[transition-state theory on r2SCAN+rVV10] amorphous Si3N4 with surface densities of 4.3 NH2 and 4.3 NH per nm², (cyclopentadienyl)tris(dimethylamido)hafnium adsorbed on a full inhibitor layer of 2,2,6,6-tetramethyl-3,5-heptanedione (enol) (bound by Hthd + NH2* → C11H19O2* + NH3; 1.7 per nm²), less one molecule per cell,, simulation cell cross-section 1.16 nm² (remark: not checked against measurements; one patch of a glass that a learned potential made; the reference layer relaxed to a lower form; the slab has a lower form; with estimated vibrations): Arrhenius E_des for intact molecular desorption at 250 °C = 0.82 eV, log10(ν_des / s⁻¹) for desorption of the intact molecule at 250 °C = 19.1, log10 of the molecular desorption rate constant in s⁻¹ at 150 °C = 9.3, log10 of the molecular desorption rate constant in s⁻¹ at 250 °C = 11.2, log10 of the molecular desorption rate constant in s⁻¹ at 350 °C = 12.4
[transition-state theory on optB88-vdW//r2SCAN+rVV10] amorphous SiO2 with a methylated surface, used as a model of SiOCH, having 2.8 Si-CH3 and 1.4 OH per square nanometer, tricarbonyl(trimethylenemethane)ruthenium adsorbed on a full inhibitor layer of butyltrihydroxysilane (bound by Si(nBu)(OH)3 → SiC4H11O3* + H*; 2.8 per nm²), simulation cell cross-section 1.45 nm² (remark: not checked against measurements; one patch of a glass that a learned potential made; the slab may have a lower form; with estimated vibrations): Arrhenius E_des for intact molecular desorption at 250 °C = 0.71 eV, log10 of the molecular desorption rate constant in s⁻¹ at 150 °C = 9.1, log10 of the molecular desorption rate constant in s⁻¹ at 250 °C = 10.8, log10 of the molecular desorption rate constant in s⁻¹ at 350 °C = 11.8
[transition-state theory on HSE06-D3(BJ)//r2SCAN+rVV10] amorphous Al2O3 with 7.2 OH per 100 Å² of surface, methanethiol adsorbed, simulation cell cross-section 1.11 nm² (remark: not checked against measurements; one patch of a glass that a learned potential made; the slab has a lower form): Arrhenius E_des for intact molecular desorption at 250 °C = 0.71 eV, log10 of the molecular desorption rate constant in s⁻¹ at 150 °C = 8.2, log10 of the molecular desorption rate constant in s⁻¹ at 250 °C = 9.8, log10 of the molecular desorption rate constant in s⁻¹ at 350 °C = 10.9, log10 of the molecular desorption rate constant in s⁻¹ at 450 °C = 11.7
[transition-state theory on HSE06-D3(BJ)//r2SCAN+rVV10] amorphous HfO2 with 6.7 OH per 100 Å² of surface, (cyclopentadienyl)tris(dimethylamido)hafnium adsorbed on a full inhibitor layer of 1,3-dimethylimidazol-2-ylidene (bound by IMe + H* → C5H9N2*; 0.8 per nm²), simulation cell cross-section 1.19 nm² (remark: not checked against measurements; it binds more strongly between the inhibitors; one patch of a glass that a learned potential made; with estimated vibrations): Arrhenius E_des for intact molecular desorption at 250 °C = 1.34 eV, log10 of the molecular desorption rate constant in s⁻¹ at 150 °C = 8.1, log10 of the molecular desorption rate constant in s⁻¹ at 250 °C = 11.2
[transition-state theory on rev-vdW-DF2//r2SCAN+rVV10] Cu(111) (clean surface), RuO4 adsorbed on a full inhibitor layer of ethanol (bound by EtOH → C2H5O* + ½ H2; 4.7 per nm²), less one molecule per cell,, simulation cell cross-section 1.48 nm² (remark: not checked against measurements; the inhibitors move aside, over an unknown barrier; with estimated vibrations): Arrhenius E_des for intact molecular desorption at 250 °C = 2.77 eV, log10 of the molecular desorption rate constant in s⁻¹ at 150 °C = -16.0, log10 of the molecular desorption rate constant in s⁻¹ at 250 °C = -9.7, log10 of the molecular desorption rate constant in s⁻¹ at 350 °C = -5.4
[transition-state theory on rev-vdW-DF2//r2SCAN+rVV10] Ru(0001) (clean surface), bis(ethylcyclopentadienyl)ruthenium adsorbed on a full inhibitor layer of C6H6 (bound by C6H6 → C6H6*; 2.5 per nm²), simulation cell cross-section 1.57 nm² (remark: not checked against measurements; with estimated vibrations): Arrhenius E_des for intact molecular desorption at 250 °C = 0.58 eV, log10 of the molecular desorption rate constant in s⁻¹ at 150 °C = 11.3, log10 of the molecular desorption rate constant in s⁻¹ at 250 °C = 12.6
[transition-state theory on r2SCAN+rVV10] W(110) (clean surface), tetrakis(dimethylamido)hafnium adsorbed on a full inhibitor layer of methanethiol (bound by MeSH → CH3S* + ½ H2; 8.1 per nm²), less one molecule per cell,, simulation cell cross-section 1.48 nm² (remark: not checked against measurements; the reference layer relaxed to a lower form; with estimated vibrations): Arrhenius E_des for intact molecular desorption at 250 °C = 0.71 eV, log10(ν_des / s⁻¹) for desorption of the intact molecule at 250 °C = 19.1, log10 of the molecular desorption rate constant in s⁻¹ at 150 °C = 10.6, log10 of the molecular desorption rate constant in s⁻¹ at 250 °C = 12.2
[transition-state theory on rev-vdW-DF2//r2SCAN+rVV10] Co(0001) (clean surface), MoO2Br2 adsorbed, simulation cell cross-section 0.84 nm² (remark: this method missed its lab check on desorption; the adsorbed molecule has a nearly broken bond): Arrhenius E_des for intact molecular desorption at 250 °C = 2.48 eV, log10 of the molecular desorption rate constant in s⁻¹ at 150 °C = -12.2, log10 of the molecular desorption rate constant in s⁻¹ at 250 °C = -6.5, log10 of the molecular desorption rate constant in s⁻¹ at 350 °C = -2.7, log10 of the molecular desorption rate constant in s⁻¹ at 450 °C = 0.1
[transition-state theory on optB88-vdW//r2SCAN+rVV10] amorphous TiO2 with 4.1 OH per 100 Å² of surface, MoO2Cl2 adsorbed, simulation cell cross-section 1.46 nm² (remark: not checked against measurements; one patch of a glass that a learned potential made): Arrhenius E_des for intact molecular desorption at 250 °C = 1.14 eV, log10 of the molecular desorption rate constant in s⁻¹ at 150 °C = 4.8, log10 of the molecular desorption rate constant in s⁻¹ at 250 °C = 7.5, log10 of the molecular desorption rate constant in s⁻¹ at 350 °C = 9.2, log10 of the molecular desorption rate constant in s⁻¹ at 450 °C = 10.5
[transition-state theory on r2SCAN+rVV10] clean (100) surface of TiN, methoxytrimethylsilane adsorbed, simulation cell cross-section 1.16 nm² (remark: not checked against measurements): Arrhenius E_des for intact molecular desorption at 250 °C = 0.93 eV, log10(ν_des / s⁻¹) for desorption of the intact molecule at 250 °C = 18.5, log10 of the molecular desorption rate constant in s⁻¹ at 150 °C = 7.5, log10 of the molecular desorption rate constant in s⁻¹ at 250 °C = 9.6, log10 of the molecular desorption rate constant in s⁻¹ at 350 °C = 11.0, log10 of the molecular desorption rate constant in s⁻¹ at 450 °C = 12.0
[transition-state theory on HSE06-D3(BJ)//r2SCAN+rVV10] bare Ge(100), with buckled dimers (p(2×2)), GeH4 adsorbed, 1.28 nm² cell (remark: not checked against measurements): Arrhenius E_des for intact molecular desorption at 250 °C = 0.42 eV, log10 of the molecular desorption rate constant in s⁻¹ at 150 °C = 9.5, log10 of the molecular desorption rate constant in s⁻¹ at 250 °C = 10.5, log10 of the molecular desorption rate constant in s⁻¹ at 350 °C = 11.1, log10 of the molecular desorption rate constant in s⁻¹ at 450 °C = 11.6
[transition-state theory on rev-vdW-DF2//r2SCAN+rVV10] clean C54-TiSi2(001) surface, MoO2Cl2 adsorbed on a full inhibitor layer of (dimethylamino)trimethylsilane (bound by SiMe3(NMe2) → SiC3H9* + C2H6N*; 1.3 per nm²), less one molecule per cell,, simulation cell cross-section 1.57 nm² (remark: not checked against measurements; its electronic state is in doubt; the slab has a lower form; with estimated vibrations): Arrhenius E_des for intact molecular desorption at 400 °C = 4.95 eV, log10 of the molecular desorption rate constant in s⁻¹ at 250 °C = -29.9, log10 of the molecular desorption rate constant in s⁻¹ at 400 °C = -19.2, log10 of the molecular desorption rate constant in s⁻¹ at 550 °C = -12.5
[transition-state theory on rev-vdW-DF2//r2SCAN+rVV10] Mo(110) (clean surface), MoO2Cl2 adsorbed on a full inhibitor layer of C6H6 (bound by C6H6 → C6H5* + ½ H2; 2.6 per nm²), simulation cell cross-section 1.54 nm² (remark: not checked against measurements; it binds more strongly between the inhibitors; with estimated vibrations): Arrhenius E_des for intact molecular desorption at 400 °C = 1.23 eV, log10 of the molecular desorption rate constant in s⁻¹ at 250 °C = 6.3, log10 of the molecular desorption rate constant in s⁻¹ at 400 °C = 9.0, log10 of the molecular desorption rate constant in s⁻¹ at 550 °C = 10.6
[transition-state theory on HSE06-D3(BJ)//r2SCAN+rVV10] Cu2O(100) model of the Cu native oxide, with 5.6 bridging OH sites per nm², HfCl4 adsorbed on a full inhibitor layer of ethanol (bound by EtOH + OH* → C2H5O* + H2O; 5.6 per nm²), less one molecule per cell,, simulation cell cross-section 1.43 nm² (remark: not checked against measurements; with estimated vibrations): Arrhenius E_des for intact molecular desorption at 250 °C = 1.10 eV, log10 of the molecular desorption rate constant in s⁻¹ at 150 °C = 4.3, log10 of the molecular desorption rate constant in s⁻¹ at 250 °C = 6.8, log10 of the molecular desorption rate constant in s⁻¹ at 350 °C = 8.5